Computed values

Ti5Rh3 [Im-3m] / PET-OMAD-S (machine-learned potential) / K0: 167 GPa
Ba2HfOS3 [Immm] / DFT (PBEsol) / lowest zone-centre optic mode frequency (negative when imaginary): -45.57 cm-1
ordered Pd₅Mg₀.₅Zn₀.₅ [C2/m, no. 12] / MACE-MPA-0 (machine-learned potential) / mean atomic volume: 15.5 Å^3/atom
Cd1 La3 O1 [Pm3̄m, no. 221], uniaxial strain ∥ [110]: +2%, transverse dimensions constant / hybrid DFT (HSE06) / E(ε) − E(0): 3.709 meV/atom / uniaxial stress (tension positive): 2.218 GPa
Al1 Ga3 P3 Sb1 [Pm, no. 6] / HISS / computed VBM–CBM gap: 1.20 eV
Sn3Se2I2 [C2/m], on the lattice of Sn3S2I2 / hybrid DFT (HSE06) / computed smallest valence-to-conduction band gap at the same k-point: 0.820 eV
ordered Mg₀.₈Zn₀.₂S [R3m, no. 160] / DFT (PBEsol) / mean atomic volume: 21.9 Å^3/atom
orthorhombic Ag₃Sn, +1.5% uniaxial strain parallel to [010] / DFT (PBEsol) (remark: without LO-TO splitting) / highest optical phonon frequency at Γ: 162 cm-1
Fe1 Mn4 Ni3 [Fmm2, no. 42] / DFT (PBEsol) (remark: doubtful) / crystallographic density Dx: 9.138 g/cc / mean nearest-neighbour distance: 2.399 angstrom / a: 4.900 angstrom / b lattice parameter: 7.814 angstrom / cell parameter along the c axis: 8.575 angstrom / average nearest-neighbor distance around Fe (CN = 12): 2.433 angstrom
OsPd5 [Cmmm] / hybrid DFT (HSE06) / θD from the mean sound velocity: 352.3 K
K1 La1 Rb1 S4 Y1 [P2/m, no. 10] / DFT (PBEsol) / average ε∞: 4.915 / long-wavelength refractive index n∞ averaged over polarisation directions: 2.217
NaAg4Br5 [I4/mmm] / hybrid DFT (HSE06) / computed smallest valence-to-conduction band gap at the same k-point: 3.594 eV